Task: estimate the optB86b-vdW on r2SCAN geometries result for Cd diffusion by exchange with a vacancy in Ti3SiC2 (space group No. 194) (on Si's site, paired with a vacancy of Si) (remark: the same calculation in r2SCAN missed its lab check).
Answer: activation energy of diffusion at a fixed vacancy concentration 0.80 eV

Task: estimate the LAK with a full core hole on r2SCAN geometries result for an O atom (neighbours Ga at 1.85 Å (which has 4 O), Ga at 1.92 Å (4 O), Ga at 2.01 Å (5 O), Zn at 2.22 Å (4 O); 2.58 Å from the defect) at an O vacancy (charge +2; the missing O was bonded to 1 Ga and 3 Zn; nearest metals Ga at 2.1 Å, Zn at 2.2 Å, Zn at 2.2 Å, Zn at 2.2 Å and Ga at 3.0 Å) in amorphous Ga-Zn-O with Ga:Zn = 1:1 (1 eV broadening, energy scale calibrated to ZnO's measured peak) (remark: such values missed their lab check; a learned potential made the glass; includes a lasting rearrangement of the glass).
Answer: onset of the O K-edge absorption (where the cross-section reaches 0.25 Mb) 533.14 eV, centroid of the O K-edge absorption (over 528 to 548 eV) 538.90 eV, peak energy of the O K-edge absorption (1st of 3 peaks) 535.2 eV, peak energy of the O K-edge absorption (2nd of 3 peaks) 537.2 eV and peak energy of the O K-edge absorption (3rd of 3 peaks) 538.8 eV

Q: What does HSE06 on r2SCAN geometries give for a Zn atom (bonded to 4 O; 3.24 Å from the defect) at interstitial H (charge -1; as H on metal; nearest metals Zn at 1.6 Å, Zn at 2.0 Å, Zn at 2.7 Å, Zn at 2.9 Å and Zn at 3.0 Å) in amorphous Ga-Zn-O with Ga:Zn = 1:2 (remark: such values missed their lab check; a learned potential made the glass; usually not the lowest form at this charge; includes a lasting rearrangement of the glass)?
A: The quadrupole coupling C_Q of ⁶⁷Zn is 37.6 MHz.

Task: estimate the DD-PBE0 on HSE06 geometries result for H(i)-B(Al) in wurtzite AlN (charge 0, spin 1/2, about Cs symmetry, nucleus: B with 3 N at 1.60 Å and 2 Al at 2.45 to 2.46 Å, part of the defect and with the most spin) (remark: this charge is never the stable one).
Answer: isotropic ¹¹B hyperfine coupling a 121 MHz, axial ¹¹B hyperfine coupling b (A∥ = a + 2b) 35.9 MHz, quadrupole coupling eQVzz/h of ¹¹B -0.27 MHz and net spin on the atom (in its Voronoi cell) 0.491 electrons

Q: What does r2SCAN+rVV10 give for the rearranged hydroxylated hexagonal La2O3(0001) surface with OH groups, after substitution of Br for 5.0 OH per nm² (1.20 nm² cell) (remark: a rebuilt layer, which a real surface needn't reach; from a provisional projection)?
A: The mean ICOHP of the intact back bonds to O before the modification (surface La bonded to 2 Br of the added atoms) is -3.24 eV and the mean ICOHP of the intact back bonds to O after the modification (surface La bonded to 2 Br of the added atoms) is -3.01 eV.

Q: What does HSE06-D3//r2SCAN+rVV10 give for AlEt3 adsorbed on Si(100)-(2×1), with one NH2 and one H on each dimer, and every NH2 on the same side of the row (coverage 0.85 per nm², intact) (remark: not checked against measurements; counts from the monomer, though the vapour can be largely dimers)?
A: The adsorption energy (negative if bound) is -1.57 eV.

Task: estimate the B3LYP-D4/C-PCM result for the second reaction intermediate of Al-N bond breaking in the wet etching of AlN by aqueous HF2⁻ (cluster model AlCl2(H2O)-NHAl(OH)2(H2O)) (3 further explicit waters, etchant at 1 mol/L, a path on which the metal first binds the new group; at this point: with the bond whole and a new group other than water on the metal).
Answer: Al-N distance (bond to the leaving group) 1.929 Å

Task: estimate the PBEsol result for perovskite BaZrO3 with 2 In for Zr and 1 O vacancy in 8 formula units (lowest arrangement found, stress-free, space group Pmm2, pseudocubic axes a ≤ b ≤ c) (remark: not checked against measurements; the cell is polar, so this may be a frozen ferroelectric's response; includes local shifts around the defects).
Answer: ionic polarization from formal charges 2.4 μC/cm²

Q: What does HISS give for Pt on Zn's site in wurtzite ZnO (space group P63mc) (net spin 2 μB at charge +2 and 1 μB at charge +1) (remark: the spin is unsure; this method missed its lab check)?
A: The transition level above valence band (+2/+1) is 1.06 eV and the transition level below conduction band (+2/+1) is 2.40 eV.

Q: What does HISS + one-dimensional multiphonon theory with HSE06 coupling give for Vac(Ga)-Mg(Ga) in monoclinic Ga2O3 (on the Ga site with 4 O neighbours at a mean 1.84 Å and the Ga site with 6 O neighbours at a mean 2.00 Å, net spin 1 μB at charge +1 and 2 μB at charge 0, in a metastable form at charge +1 and 0) (remark: the same atoms are lower as another defect; may be a broken-symmetry spin state; one charge is never the lowest (negative U); the pair isn't bound at some charges; the host also self-traps holes; from an extrapolated curve; such values missed their lab check badly, and real capture can be far faster)?
A: The direct multiphonon capture cross-section at 300 K (hole capture at charge 0) is 2.3e-15 cm².

Task: estimate the r2SCAN+rVV10 result for Ag_4 adsorbed on TMS-functionalized α-cristobalite SiO2(101) (2.4 O-TMS and 2.4 OH groups per nm²) (lowest heaped or upright form) (remark: may include a change of the surface itself; an atom lies within the surface).
Answer: shortest Ag-Ag distance within the cluster 2.61 Å, shortest distance to a surface H atom 2.34 Å, net Bader charge on the cluster 0.17 e, net Hirshfeld spin moment on the cluster 0.0 μB and adhesion energy against the free cluster frozen in this shape (positive if bound) 1.80 eV

Q: What does rev-vdW-DF2 give for SiFI(a) → SiI(a) + F(a) on CoSi2(110)-Co/Si (remark: this method missed its lab check)?
A: The activation barrier from the adsorbed reactant is 0.83 eV.

Q: What does r2SCAN+rVV10 with HSE06 band edges give for the point defect W(Al) in Al4Sb3As (space group No. 215) (an ordered alloy)?
A: The zero phonon line (hole capture at charge 0) is 0.80 eV, the relaxation energy (hole capture at charge 0) is 0.19 eV, the mean phonon energy (hole capture at charge 0) is 21 meV, the lower bound on the Huang Rhys factor (hole capture at charge 0) is 9.3, the classical barrier to nonradiative capture (hole capture at charge 0) is 0.47 eV and the emission width at 300 K (hole capture at charge 0) is 0.24 eV.

Q: What does r2SCAN on HSE06 geometries give for Zr on Ga's site in zinc-blende GaAs (space group F-43m) (charge 0, spin 1/2, about D2 symmetry, nucleus: Zr with 4 As at 2.61 Å, part of the defect and with the most spin) (remark: another electronic state than HSE06's)?
A: The net spin on the atom (in its Voronoi cell) is 0.700 electrons.

Q: What does HSE06 ΔSCF on r2SCAN geometries give for La on Zr's site next to P on Si's site in ZrSiO4 (space group I41/amd) (charge -2, atom: Si with 4 O at 1.67 to 1.71 Å and 1 P at 2.30 Å, 2.3 Å from the defect) (remark: such values missed their lab check; the frozen core may make Si's shifts 10 to 20% too large)?
A: The core-level Si 2p binding-energy shift (relative to the perfect crystal) is -0.71 eV.

Q: What does PW6B95-D3(BJ)//ωB97X-D3(BJ) give for an intermediate structure in the gas-phase conversion of W(CO)5 and PH3 into WH(PH2)(CO)5 by oxidative addition (singlet, with both the old and the new bonds) (remark: not checked against measurements)?
A: The enthalpy at 298 K relative to the separated reactants is -72.9 kJ/mol.

Q: What does DD-r2SCAN give for Na(Zn)-Na(Zn) in zincblende ZnS (space group No. 216) (in its lowest form at each charge) (remark: not checked against measurements)?
A: The lowest principal value of the elastic dipole (positive if it expands the crystal) (charge 0) is 3.4 eV, the middle principal value of the elastic dipole (positive if it expands the crystal) (charge 0) is 13.7 eV and the highest principal value of the elastic dipole (positive if it expands the crystal) (charge 0) is 15.0 eV.

Task: estimate the HSE06 on r2SCAN geometries result for R3m InGaZnO4 with 11.1% of the Ga atoms replaced by P (1.4×10²¹ cm⁻³) (crystal with Ga and Zn in separate layers, periodic array of neutral dopants, at the undoped r2SCAN lattice, site symmetry m, no spin-orbit coupling) (remark: this method missed its lab check; another form is close in energy, and other methods may prefer it).
Answer: optical effective mass along c (undoped host with as many electrons in rigid bands) 1.05 m_e and optical effective mass perpendicular to c (undoped host with as many electrons in rigid bands) 0.514 m_e

Q: What does r2SCAN on r2SCAN+rVV10 geometries give for a C atom (in C8H13Pt; bonded to 3 H and C) of reacted Pt(MeCp)Me3 (split into C8H13Pt (on Ge) and CH3 (on Ge)) on p(2×2) asymmetric-dimer reconstruction of clean Ge(100) (coverage 0.78 per nm²) (remark: other products may be lower)?
A: The Bader charge of C (ground state) is 0.03 e, the Bader charge of C (with the core hole, counting its charge) is -1.12 e and the adsorbate's gain of Bader electrons with the core hole (which overstates the charge transfer) is 0.28.

Task: estimate the HSE06 on r2SCAN geometries result for a metal with a share of the trapped electrons at an O vacancy (charge 0) in amorphous In-Ga-Zn-O (In:Ga:Zn = 10:1:1) (remark: such values missed their lab check, which had only other elements; a learned potential made the glass; some sites may ionize in a larger cell; some sites include a lasting rearrangement of the glass).
Answer: size of the quadrupole coupling C_Q of ¹¹⁵In (mean over the 11 sites where it's bonded to 5 O) 180 MHz

Q: What does RPBE//rev-vdW-DF2 give for the NH3* → NH2* + H* reaction on toluene-precovered (1.1 toluene/nm²) Mo(110) (1.75 nm² cell) (remark: the clean surface's cell may differ in width)?
A: The energy of the transition state less that on the clean surface, both relative to the gas is 0.10 eV.

Q: What does HSE06 give for an interstitial H atom near the interface of a HfO2 layer on Ge(001) (0.2 Å into the Ge from interface 1, the upper (001) face of Ge against HfO2, bonded to 1 O at charge +1, bonded to 1 O at charge -1, Fermi level at the VBM of Ge, against H2 molecules) (remark: one site in one model; its rebonding leaves an atom further out short of a bond; not checked against measurements)?
A: The formation energy (charge 0) is 1.16 eV.

Q: What does HSE06-D3(BJ)//r2SCAN+rVV10 give for the reaction N-GaCl2* + NH3 → N-GaCl(NH2)* + HCl (co-reactant's ligand exchange; following N-H* + GaCl3 → N-GaCl2* + HCl; the grafted Ga is bonded to one N and one NH2 of the surface) on GaN(10-10) surface with one NH2 bonded to each topmost Ga atom and one H to each topmost N atom (0.99 nm² cell) (remark: not checked against measurements)?
A: The adsorption energy before reaction (negative if bound) is -0.48 eV, the reaction energy (from the separated reactants to the separated products) is 1.11 eV, the reaction energy (from the separated reactants to the separated products, at the best site found) is 1.02 eV, the reaction energy (from the separated reactants to the adsorbed products, before desorption) is -0.51 eV and the desorption energy of the gaseous product is 1.62 eV.

Task: estimate the r2SCAN-D4/SMD//B3LYP-D4 result for hydrolytic Si–O bond cleavage in the aluminum silicate cluster Si(OH)3-OAl(OH)2(H2O) with aqueous H3O⁺ as the acid (3 further explicit waters, etchant at 1 mol/L, associative path) (remark: this method missed its lab check; the change with temperature is unreliable; the metal has fewer neighbors than in many solids, so may react far more easily than its film; the metal may hold too few waters; forms with a further bridge, which can be much lower, were left out).
Answer: log10 of the Eyring rate per bond in s⁻¹ (80 °C, 1 mol/L of etchant) 3.0 and log10 of the Eyring rate per bond in s⁻¹ (160 °C, 1 mol/L of etchant) 4.4